{"formula": "Rb4Cl3Br", "sg": "I4/mmm", "case": "Te substituting for Cl (site 1 of 2), 1 in 15", "xc": "MS1", "remark": "doubtful: differences from other cells or methods may come from unequal k-meshes, smearings or other settings", "largest spin moment on one atom [μB]": 0.445}